Calculated properties

- freestanding (111)-oriented Hf0.5Zr0.5O2 thin film 2 cation layers thick, cut from the ferroelectric orthorhombic Pca2_1 phase, polar axis along c, alternating Hf and Zr planes, 1 OH⁻ adsorbed on the positive surface and 1 H⁺ on the negative surface per 45 Å² cell: r²SCAN+rVV10 (remark: not checked against measurements) surface stress along the cell's 7.14 Å edge (positive if tensile) 5.08 N/m, surface stress perpendicular to the cell's 7.14 Å edge (positive if tensile) 2.88 N/m, magnitude of the shear surface stress along the cell's 7.14 Å edge 0.14 N/m